ScHf2Si2 [P4/mbm, no. 127], Al_Si, 1 out of 12 by DFT-PBEsol → DOS near E_F (about ±0.4 eV) 0.809 states/eV per atom